| crystal | case | theory | remark | result |
|---|---|---|---|---|
| a-Ga2O3 | O atom (bonded to 3 Ga; 3.78 Å from the defect) at an O vacancy holding one H (charge +1; as H on metal; the missing O was bonded to 3 Ga; nearest metals Ga at 1.8 Å, Ga at 2.0 Å, Ga at 2.9 Å, Ga at 3.0 Å and Ga at 3.4 Å) | DFT (r2SCAN) | such values missed their lab check; a learned potential made the glass | ¹⁷O quadrupole coupling constant (C_Q) 4.47 MHz; asymmetry parameter of the nuclear quadrupole interaction 0.77 |
| low-density amorphous InGaZnO4 (5.24 g/cm³) | O atom (bonded to 2 In and 1 Ga; 3.99 Å from the defect) at an O vacancy holding two H (charge 0; as two H on metals; the missing O was bonded to 2 In and 2 Zn; nearest metals Zn at 2.1 Å, In at 2.2 Å, Zn at 2.6 Å, In at 3.2 Å and Ga at 3.4 Å) | HSE06 on r²SCAN geometries | such values missed their lab check; a learned potential made the glass; includes a lasting rearrangement of the glass | ¹⁷O quadrupole coupling constant (C_Q) 5.39 MHz |
| non-crystalline In–Ga–Zn oxide with [In]:[Ga]:[Zn] = 5:1:6 | O atom (bonded to 3 In and 1 Zn; 3.69 Å from the defect) at an O vacancy (charge 0; the missing O was bonded to 2 In, 1 Ga and 1 Zn; nearest metals Ga at 1.6 Å, In at 1.8 Å, Zn at 2.3 Å, In at 2.7 Å and In at 3.5 Å) | HSE06 on r²SCAN geometries | such values missed their lab check; a learned potential made the glass | ¹⁷O quadrupole coupling constant (C_Q) 2.46 MHz |
| non-crystalline In–Ga–Zn oxide with [In]:[Ga]:[Zn] = 4:1:1 | O atom (bonded to 3 In and 1 Ga; 2.25 Å from the defect) at interstitial H (charge -1; as H on metal; nearest metals In at 1.7 Å, In at 2.1 Å, In at 3.1 Å, Ga at 3.2 Å and Ga at 3.4 Å) | DFT (r2SCAN) | such values missed their lab check; a learned potential made the glass; usually not the lowest form at this charge | ¹⁷O quadrupole coupling constant (C_Q) 1.91 MHz; asymmetry parameter of the nuclear quadrupole interaction 0.79 |
| amorphous In-Zn-O with In:Zn = 1:1 | O atom (bonded to 2 In and 1 Zn at 2.00 to 2.14 Å), pristine structure from quench run 4 | r²SCAN with semicore states | such values missed their lab check; a learned potential made the glass | ¹⁷O quadrupole coupling constant (C_Q) 4.74 MHz |
| amorphous In-Zn oxide (In:Zn = 1:3) | O atom (bonded to 2 In and 2 Zn; 2.64 Å from the defect) at an O vacancy (charge +2; the missing O was bonded to 1 In and 4 Zn; nearest metals Zn at 2.0 Å, Zn at 2.0 Å, In at 2.3 Å, Zn at 2.8 Å and Zn at 2.9 Å) | DFT (r2SCAN) | such values missed their lab check; a learned potential made the glass; the sign means little, as η is near 1 | ¹⁷O quadrupole coupling constant (C_Q) 2.87 MHz; asymmetry parameter of the nuclear quadrupole interaction 0.99 |
| non-crystalline In–Ga–Zn oxide with [In]:[Ga]:[Zn] = 3:1:2 | O atom (bonded to 1 In and 2 Zn at 1.89 to 2.04 Å), pristine structure from quench run 1 | LAK on r²SCAN geometries | such values missed their lab check; a learned potential made the glass | ¹⁷O quadrupole coupling constant (C_Q) 3.92 MHz |
| non-crystalline In–Ga–Zn oxide with [In]:[Ga]:[Zn] = 1:1:2 | O atom (bonded to 2 In and 2 Zn; 3.08 Å from the defect) at an O vacancy holding one H (charge +1; as H on metal; the missing O was bonded to 1 In and 2 Zn; nearest metals Zn at 1.8 Å, Zn at 1.9 Å, In at 2.8 Å, Zn at 2.8 Å and Zn at 3.3 Å) | HSE06 on r²SCAN geometries | such values missed their lab check; a learned potential made the glass; the sign means little, as η is near 1 | ¹⁷O quadrupole coupling constant (C_Q) 2.29 MHz |
| non-crystalline In–Ga–Zn oxide with [In]:[Ga]:[Zn] = 2:3:1 | O atom (bonded to 1 In and 2 Ga at 1.81 to 2.16 Å), pristine structure from quench run 2 | LAK on r²SCAN geometries | such values missed their lab check; a learned potential made the glass | ¹⁷O quadrupole coupling constant (C_Q) 3.85 MHz |
| non-crystalline In–Ga–Zn oxide with [In]:[Ga]:[Zn] = 2:1:2 | O atom (bonded to 2 In and 2 Zn at 2.02 to 2.25 Å), pristine structure from quench run 2 | LAK on r²SCAN geometries | such values missed their lab check; a learned potential made the glass; the sign means little, as η is near 1 | ¹⁷O quadrupole coupling constant (C_Q) -2.22 MHz |
| non-crystalline In–Ga–Zn oxide with [In]:[Ga]:[Zn] = 2:1:1 | O atom (bonded to 3 In at 2.02 to 2.16 Å), pristine structure from quench run 7 | LAK on r²SCAN geometries | such values missed their lab check; a learned potential made the glass; the sign means little, as η is near 1 | ¹⁷O quadrupole coupling constant (C_Q) -4.02 MHz |
| non-crystalline In–Ga–Zn oxide with [In]:[Ga]:[Zn] = 1:3:2 | O atom (bonded to 3 Ga; 2.88 Å from the defect) at interstitial H (charge -1; as H on metal; nearest metals Zn at 1.7 Å, Zn at 1.7 Å, Ga at 2.8 Å, Ga at 3.0 Å and Ga at 3.4 Å) | LAK on r²SCAN geometries | such values missed their lab check; a learned potential made the glass; usually not the lowest form at this charge | ¹⁷O quadrupole coupling constant (C_Q) 5.80 MHz |
| non-crystalline In–Ga–Zn oxide with [In]:[Ga]:[Zn] = 4:2:3 | O atom (neighbours Ga at 1.82 Å (which has 4 O), Zn at 1.99 Å (5 O), In at 2.08 Å (6 O); 3.38 Å from the defect) at an O vacancy (charge 0; the missing O was bonded to 1 In and 2 Ga; nearest metals Ga at 1.5 Å, In at 1.7 Å, Ga at 2.9 Å, In at 3.0 Å and Zn at 3.2 Å) | HSE06 on r²SCAN geometries | such values missed their lab check; a learned potential made the glass | ¹⁷O quadrupole coupling constant (C_Q) 5.06 MHz; asymmetry parameter of the nuclear quadrupole interaction 0.46 |
| non-crystalline In–Ga–Zn oxide with [In]:[Ga]:[Zn] = 1:3:6 | O atom (bonded to 2 Ga and 2 Zn at 1.89 to 2.15 Å), pristine structure from quench run 2 | DFT (r2SCAN) | such values missed their lab check; a learned potential made the glass | ¹⁷O quadrupole coupling constant (C_Q) 2.85 MHz; asymmetry parameter of the nuclear quadrupole interaction 0.60 |
| amorphous In-Ga oxide (In:Ga = 1:1) | O atom (bonded to 3 Ga; 3.00 Å from the defect) at interstitial H (charge +1; as a hydroxyl; nearest metals Ga at 2.3 Å, Ga at 2.3 Å, Ga at 2.5 Å, Ga at 2.9 Å and In at 3.2 Å) | LAK on r²SCAN geometries | such values missed their lab check; a learned potential made the glass | ¹⁷O quadrupole coupling constant (C_Q) 4.71 MHz |
| amorphous Ga-Zn-O with Ga:Zn = 1:5 | O atom (bonded to 1 Ga and 3 Zn at 1.88 to 2.02 Å), pristine structure from quench run 1 | r²SCAN with semicore states | such values missed their lab check; a learned potential made the glass | ¹⁷O quadrupole coupling constant (C_Q) 2.96 MHz |